Simulation summary

[B3LYP-D4/C-PCM] the second intermediate in the aqueous cleavage of the Ge-O bond of Ge(OH)-OGeOH (a cluster model of GeO) by H3PO4, 3 further explicit waters, etchant at 1 mol/L, associative path; at this point: adduct: Ge(central)–O(leaving) bond length = 2.034 Å
[B3LYP-D4/C-PCM] first transition state in the aqueous cleavage of the Ge-O bond of Ge(OH)3-OSiH3 (a cluster model of SiGe's oxide) by water, 4 further explicit waters, in pure water, associative path; at this point: Ge-O forms: Ge(central)–O(leaving) bond length = 1.784 Å, imaginary frequency (absolute value) = 51 cm-1, forming Ge–O bond distance = 2.710 Å, ∠(forming bond, bond to LG) = 175 deg
[B3LYP-D4/C-PCM] the intermediate in the aqueous cleavage of the Ge-O bond of Ge(GeH3)(OH)2-OGeH3 (a cluster model of germanium's native oxide) by HCl, 3 further explicit waters, etchant at 1 mol/L, its parts already together, associative path; at this point: adduct: Ge(central)–O(leaving) bond length = 1.995 Å, Ge–Cl distance to the incoming group = 2.494 Å, angle between the newly formed bond and the leaving-group bond = 173 deg
[B3LYP-D4/C-PCM] second transition state in the aqueous cleavage of the Ge-O bond of Ge(OH)3-OSiH3 (a cluster model of SiGe's oxide) by water, 1 further explicit water, in pure water, associative path; at this point: Ge-O breaks and 2 H transfers: Ge(central)–O(leaving) bond length = 1.933 Å, imaginary frequency (absolute value) = 375 cm-1
[B3LYP-D4/C-PCM] fourth transition state in the aqueous cleavage of the Ge-O bond of Ge(OH)3-OSiH3 (a cluster model of SiGe's oxide) by oxalic acid, 3 further explicit waters, etchant at 1 mol/L, associative path; at this point: H transfer: Ge(central)–O(leaving) bond length = 1.821 Å, imaginary frequency (absolute value) = 469 cm-1
[B3LYP-D4/C-PCM] sixth transition state in the aqueous cleavage of the Ge-O bond of GeF3-OSi(OH)3 (a cluster model of a silicate of Ge) by H3PO4, 3 further explicit waters, etchant at 1 mol/L, associative path; at this point: Ge-O breaks: Ge(central)–O(leaving) bond length = 3.305 Å, imaginary frequency (absolute value) = 45 cm-1